First-principles data

| formula | symmetry | case | method | enthalpy of formation [eV/atom] |
|---|---|---|---|---|
| Hg3AlAsTe3 | R3m | - | r2SCAN+rVV10 | -0.2 |
| RbPaSe3 | Pnma | - | r2SCAN+rVV10 | -1.6 |
| GeAsTe | P-3m1 | - | r2SCAN+rVV10 | 0.0 |
| ScZrNiC3 | P4/nmm | - | r²SCAN | -0.6 |
| RhPtAl2 | P4/mmm | - | r²SCAN | -1.1 |
| Rb2NbHO3 | I4mm | - | r²SCAN | -2.0 |
| RaSi7P10 | P1 | spin-paired calculation | r²SCAN | -0.4 |
| BaCu2Sn2 | C2/m | - | r²SCAN | -0.4 |